Simulation summary

| Crystal | Symmetry | System | Functional | Remark | Result |
|---|---|---|---|---|---|
| TaMo3S7Te | Cm | biaxially strained by -1.5% in the (100) plane, cell otherwise fixed | r2SCAN+rVV10 | doubtful | density of states within about 0.4 eV of the Fermi level 0.251 states/eV per atom |
| Hf5CuSn3 | P63/mcm | - | DFT-r2SCAN | - | density of states within about 0.4 eV of the Fermi level 0.674 states/eV per atom |
| CaNi4O8 | R-3m | - | vdW-DF | - | density of states within about 0.4 eV of the Fermi level 0.500 states/eV per atom; spin polarisation near the Fermi level 45.33 %; largest spin moment on one atom 1.228 μB |
| Sn4GeSi7 | Cm | +2% axial strain in the [010] direction | r2SCAN+rVV10 | - | density of states within about 0.4 eV of the Fermi level 0.089 states/eV per atom |
| HfTi2VO8 | Pmmm | - | DFT-PBE | doubtful: the average over energy may be far from the value at the Fermi level itself, and can even change the other way | density of states within about 0.4 eV of the Fermi level 0.246 states/eV per atom |
| NbW3S7Se | P3m1 | - | revTPSS | - | density of states within about 0.4 eV of the Fermi level 0.206 states/eV per atom |
| Sc5Al2P7 | C2/m | +2% biaxial strain in the (010) plane, other dimensions held | vdW-DF-cx | - | density of states within about 0.4 eV of the Fermi level 0.167 states/eV per atom; energy relative to the unstrained cell 10.78 meV/atom; mean in-plane stress, positive in tension 4.566 GPa |
| Fe3CoPt3Ni5 | Pmmm | +2.25% [001]/[100] shear strain | DFT-PBEsol | - | density of states within about 0.4 eV of the Fermi level 0.895 states/eV per atom; spin polarisation near the Fermi level -49.25 %; largest spin moment on one atom 2.963 μB; energy relative to the unstrained cell 2.835 meV/atom; shear stress 3.344 GPa |
| HfZr2TiS8 | Pmm2 | - | AM05 | doubtful | density of states within about 0.4 eV of the Fermi level 0.373 states/eV per atom; spin polarisation near the Fermi level 9.65 % |
| TiRu3O8 | Immm | (001) plane strained biaxially by -0.8% | DFT-PBE | - | density of states within about 0.4 eV of the Fermi level 0.617 states/eV per atom; energy relative to the unstrained cell 2.590 meV/atom; mean in-plane stress, positive in tension -4.580 GPa |
| InB2N3 | P63/mmc | - | DFT (LDA) | - | density of states within about 0.4 eV of the Fermi level 0.105 states/eV per atom |
| ordered Ta0.5Nb0.5Co2 | R-3m | - | AM05 | - | density of states within about 0.4 eV of the Fermi level 1.466 states/eV per atom; spin polarisation near the Fermi level -2.68 %; largest spin moment on one atom 0.125 μB |
| ScInBN3 | P-3m1 | - | DFT-r2SCAN | doubtful | density of states within about 0.4 eV of the Fermi level 0.183 states/eV per atom |
| Ti3Cr3Al2C4 | P-3m1 | - | DFT-PBE | - | density of states within about 0.4 eV of the Fermi level 0.582 states/eV per atom; spin polarisation near the Fermi level 17.70 %; largest spin moment on one atom 0.504 μB |
| BaNi2PAs | P4mm | FM | WC | doubtful | density of states within about 0.4 eV of the Fermi level 0.676 states/eV per atom; spin polarisation near the Fermi level -21.46 % |
| Ni2Mo | P63/mmc | - | RPBE | - | density of states within about 0.4 eV of the Fermi level 1.459 states/eV per atom |
| Ta3AlC2 | P63/mmc | +1.5% biaxial strain in the (10-10) plane | DFT-PBEsol | - | density of states within about 0.4 eV of the Fermi level 0.203 states/eV per atom; energy relative to the unstrained cell 8.790 meV/atom; mean in-plane stress, positive in tension 7.091 GPa |
| Ti6Ni7Ga16 | Fm-3m | at 4.5 GPa | DFT-PBEsol | - | density of states within about 0.4 eV of the Fermi level 0.427 states/eV per atom |
| FePd2Pt | Fmmm | opposite spins on successive (001) layers | BLYP | - | density of states within about 0.4 eV of the Fermi level 0.958 states/eV per atom; largest spin moment on one atom 3.195 μB |
| C14 NbCo2 | P63/mmc | - | DFT-PBEsol | - | density of states within about 0.4 eV of the Fermi level 1.477 states/eV per atom; spin polarisation near the Fermi level -6.03 %; largest spin moment on one atom 0.577 μB |
| MnFePt | Fmm2 | -1.5% axial strain in the [001] direction | DFT-PBE | - | density of states within about 0.4 eV of the Fermi level 1.134 states/eV per atom; energy relative to the unstrained cell 1.371 meV/atom |
| ordered CoGe0.25Si0.75 | P21 | - | DFT (LDA) | - | density of states within about 0.4 eV of the Fermi level 0.405 states/eV per atom |
| Ti2RuAl3 | I-4m2 | - | DFT-PBEsol | - | density of states within about 0.4 eV of the Fermi level 0.544 states/eV per atom |
| MnFe2Ni9 | P4/mmm | (110) plane strained biaxially by -1.5% | DFT-PBEsol | - | density of states within about 0.4 eV of the Fermi level 0.801 states/eV per atom; spin polarisation near the Fermi level -33.65 %; largest spin moment on one atom 3.070 μB; energy relative to the unstrained cell 7.279 meV/atom; mean in-plane stress, positive in tension -6.907 GPa |
| simple cubic Sn | - | - | PBE+D3(BJ) | - | density of states within about 0.4 eV of the Fermi level 0.557 states/eV per atom |
| Mo12Pt2AgAl | P2/m | biaxially strained by -3% in the (010) plane, cell otherwise fixed | SCAN | - | density of states within about 0.4 eV of the Fermi level 0.699 states/eV per atom; energy relative to the unstrained cell 57.71 meV/atom; mean in-plane stress, positive in tension -22.73 GPa |
| W2MoReSe8 | P3m1 | at 4 GPa | GFN1-xTB (tight binding) | - | density of states within about 0.4 eV of the Fermi level 0.284 states/eV per atom |
| Pd3Ni4 | R-3m | spin-paired calculation | RPBE | doubtful | density of states within about 0.4 eV of the Fermi level 1.960 states/eV per atom |
| Pb3P2As4Cl4 | P3m1 | at 4 GPa | DFT (LDA) | doubtful | density of states within about 0.4 eV of the Fermi level 0.198 states/eV per atom |
| Ta2MoCo9 | R3m | (0001) plane strained biaxially by -1.6% | revPBE | - | density of states within about 0.4 eV of the Fermi level 0.921 states/eV per atom |
| W2C | Pbcn | - | PW91 | - | density of states within about 0.4 eV of the Fermi level 0.496 states/eV per atom |
| Co3Fe | P4/mmm | - | DFT-PBEsol | not the ground state | density of states within about 0.4 eV of the Fermi level 1.627 states/eV per atom; spin polarisation near the Fermi level -20.68 %; largest spin moment on one atom 2.611 μB |